{"formula": "SiO2(101) (α-cristobalite, 4.9 single silanols/nm²)", "case": "reaction O-SiCl3* + N2H4 → O-SiCl2(NHNH2)* + HCl (co-reactant's ligand exchange; following O-H* + SiCl4 → O-SiCl3* + HCl; the grafted Si is bonded to one O of the surface), cell area 1.63 nm²", "xc": "rev-vdW-DF2//r2SCAN+rVV10", "remark": "r2SCAN+rVV10 missed its lab check on barriers; a lower path may exist", "ΔE‡ relative to the adsorbed reactants [eV]": 0.69, "ΔE_TS (vs. separated reactants) [eV]": -0.28, "reverse energy barrier from the product state before desorption [eV]": 0.14, "overall E_a (max. rise from any state to a later state, incl. desorption) [eV]": 0.99}
{"formula": "Ge(100)-(2×1), with one SH and one H on each dimer, and every SH on the same side of the row", "case": "etch step (*Ge)2(*GeH)Ge(SH) + HF(g) + HF(g) → (*Ge)2(*GeH)GeF + HF(g) + H2S(g) (HF replacing SH, with a second HF as the proton's relay), at a site where one Ge atom starts bonded to S at 2.26, Ge at 2.45, Ge at 2.46, Ge at 2.50 Å, 1.28 nm² cell", "xc": "rev-vdW-DF2//r2SCAN+rVV10", "remark": "r2SCAN+rVV10 missed its lab check on barriers", "reaction barrier with respect to the adsorbed reactant [eV]": 0.77, "overall activation barrier including product desorption (maximum energy increase from any state to a subsequent one) [eV]": 1.05}
{"formula": "a-Na2Si2O5", "case": "reaction Si-O + HF → Si-F + H-O of one molecule with one Si-O bond, scission of a representative 1.64 Å bond, with 4 O around the attacked silicon and 2 Si subtending 130° at the leaving oxygen", "xc": "rev-vdW-DF2 on r2SCAN+rVV10 geometries", "remark": "barely checked against measurements; a learned potential made the glass; other bonds change too; probably about 0.2 eV too low, to judge by coupled cluster on molecules; the search is unsure in glasses with a metal; the highest of 2 saddles; includes the molecule's move from another atom, where it may react more easily", "barrier height from the molecule's lowest-energy configuration adjacent to the bond [eV]": 1.72}
{"formula": "amorphous Si2N2O with 1.7 × 10¹⁴ NH2/cm², 3.4 × 10¹⁴ OH/cm² and 3.4 × 10¹⁴ NH/cm²", "case": "etch step (*N)(*O)2SiF + HF(g) → (*O)2SiF2 + *NH (HF breaking the Si-N back bond), Si site, starting neighbours F 1.59 Å, O 1.62 Å, O 1.62 Å, N 1.70 Å, the 1.70 Å bond breaks, 1.18 nm² surface cell", "xc": "HSE06-D3(BJ)//r2SCAN+rVV10", "remark": "r2SCAN+rVV10 missed its lab check on barriers; its edge-sharing tetrahedra may be unusually reactive; one patch of a glass that a learned potential made; one site of one small amorphous model; the surface is metastable, as it has a lower form", "reaction barrier measured from the adsorbed initial state [eV]": 1.57, "ΔE_TS vs. isolated reactants [eV]": 0.81, "reverse activation energy from an intermediate [eV]": 1.50}
{"formula": "amorphous Zn2SiO4", "case": "reaction Zn-O + HF → Zn-F + H-O of one molecule with one Zn-O bond, at one 1.95 Å bond picked as typical, with the attacked Zn bonded to 4 O, and the leaving O to 1 Si and 2 Zn at angles of 109° and 135° to the bond", "xc": "rev-vdW-DF2 on r2SCAN+rVV10 geometries", "remark": "barely checked against measurements; a learned potential made the glass; other bonds change too; probably about 0.2 eV too low, to judge by coupled cluster on molecules; the search is unsure in glasses with a metal; includes the molecule's move from another atom, where it may react more easily; the attacked bond doesn't fully break; a higher saddle may lie on the way", "barrier height from the molecule's lowest-energy configuration adjacent to the bond [eV]": 1.01}
{"formula": "F-terminated m-HfO2(-111) (18.3 F nm⁻²)", "case": "ligand transfer F* + AlCl2(CH3) → Cl* + AlFCl(CH3), which hands Cl to a top Hf atom (originally bonded to 5 F and 3 O), 1.31 nm² supercell", "xc": "ωB97M-V//r2SCAN+rVV10", "remark": "r2SCAN+rVV10 missed its lab check on barriers; a higher saddle may lie on the way; a lower path may exist; other bonds change too; the barrier may be largely the molecule's release from another site; the starting site has a lower form; the surface is metastable, as it has a lower form", "reaction barrier with respect to the adsorbed reactant [eV]": 1.47, "ΔE_TS (relative to the separated reactants) [eV]": 0.03, "reverse activation energy from an intermediate [eV]": 0.13}
{"formula": "(0001) surface of InN, hydrogen-terminated away from the reaction site", "case": "reaction B(C2H5)3(g) + NH2* → NH(B(C2H5)2)* + C2H6(g) (exchange with a surface group; the two bonds swap partners) at a surface In atom, three-quarters of the surface atoms H-terminated, an adjacent In among them, A = 1.30 nm² per cell", "xc": "RPBE//r2SCAN+rVV10", "remark": "not checked against measurements; the surface rearranged as it relaxed", "barrier height with respect to an intermediate [eV]": 1.36, "energy of the transition state above the separated reactants [eV]": 0.81, "energy barrier of the reverse surface reaction, from adsorbed products [eV]": 1.10}
{"formula": "fluorinated anatase TiO2(101), with 5.2 terminal F and 5.2 bridging F per nm²", "case": "etch step *TiF2 + *O + HF(g) + H2O(g) → *TiF2-F + *O-H + H2O(g), where F is shared with Ti (HF splitting its H-F bond over TiF2 and O, with H2O as the proton's relay), 1.16 nm² supercell", "xc": "rev-vdW-DF2//r2SCAN+rVV10", "remark": "not checked against measurements; a higher saddle may lie on the way; the saddle covers only a later part of the step", "reaction barrier with respect to the adsorbed reactant [eV]": 0.75, "ΔE_TS (relative to the separated reactants) [eV]": 0.00, "overall activation barrier including product desorption (maximum energy increase from any state to a subsequent one) [eV]": 1.39}
{"formula": "β-Si3N4(0001) terminated with 6.0 NH2 and 6.0 NH groups per nm²", "case": "reaction N-H* + N-Si(NH2)3* → (N)2Si(NH2)2* + NH3 (condensation; following N-H* + SiCl4 → N-SiCl3* + HCl and then N-SiCl3* + NH3 → N-SiCl2(NH2)* + HCl and then N-SiCl2(NH2)* + NH3 → N-SiCl(NH2)2* + HCl and then N-SiCl(NH2)2* + NH3 → N-Si(NH2)3* + HCl; the grafted Si is bonded to one NH of the surface), cell area 1.50 nm²", "xc": "rev-vdW-DF2//r2SCAN+rVV10", "remark": "not checked against measurements; a higher saddle may lie on the way", "activation energy [eV]": 2.03}
{"formula": "clean Pt(111)", "case": "reaction N2H4 → NHNH2* + H* (dissociative adsorption), 1.07 nm² supercell", "xc": "RPBE//r2SCAN+rVV10", "remark": "r2SCAN+rVV10 missed its lab check on barriers; its electronic state is in doubt", "activation energy with respect to the adsorbed reactant [eV]": 1.11, "energy of the transition state above the separated reactants [eV]": 0.37, "E_a,rev [eV]": 0.54}
{"formula": "clean InP(110) surface", "case": "reaction Bi (adatom) + P (top layer) → Bi (top layer) + P (adatom) (an adatom's exchange into the top layer), 1.47 nm² supercell", "xc": "RPBE//r2SCAN+rVV10", "remark": "not checked against measurements", "activation energy [eV]": 1.11, "reverse activation energy from an intermediate [eV]": 0.50}
{"formula": "H-Si(110) surface with each top Si atom singly terminated", "case": "etch step (*Si)(*SiH)2Si• + CH2F2(g) → (*Si)(*SiH)2SiF + CH2F(g) (the dangling bond taking F from CH2F2), cell area 1.25 nm²", "xc": "rev-vdW-DF2//r2SCAN+rVV10", "remark": "r2SCAN+rVV10 missed its lab check on barriers; semilocal DFT tends to lower or remove radicals' barriers", "reaction barrier measured from the adsorbed initial state [eV]": 0.77, "ΔE_TS vs. isolated reactants [eV]": 0.63, "backward activation energy E_a,b (adsorbed products as reference) [eV]": 1.23, "overall E_a (max. rise from any state to a later one, incl. desorption) [eV]": 0.77}